## gaseous Ta(SH)3, name: tris(sulfanyl)tantalum
r2SCAN-D4//ωB97X-D3(BJ) results
remark: not checked against measurements; a ground state's spin is unsure; the neutral has a lower form; this method's vertical and adiabatic electronic energies are in an impossible order, so at least one is poor
AEA (anion rearranges): 3.39 eV

## gaseous Hf(O)H2, name: dihydridooxohafnium
B2GP-PLYP-D3(BJ)//ωB97X-D3(BJ) results
remark: this method's mean absolute error is over its lab check's limit
adiabatic electron affinity (AEA): 1.41 eV